Computed values

According to DFT (r2SCAN), Hg2 O2 Rb1 in #2 has an electron occupation of the 4p subshell per rubidium atom of 6.0, an occupied Rb 4p band center relative to the valence band maximum of -10.14 eV, an electron occupation of the 5d subshell per mercury atom of 9.8, an occupied Hg 5d band center relative to the valence band maximum of -6.17 eV, an electron occupation of the 2p subshell per oxygen atom of 5.2 and an occupied O 2p band center relative to the valence band maximum of -1.91 eV.
At the DFT (r2SCAN) level, Cr1 Ge2 Ti8 in #71 shows an electron occupation of the 4p subshell per germanium atom of 3.4 and an occupied Ge 4p band center relative to the Fermi level of -3.34 eV.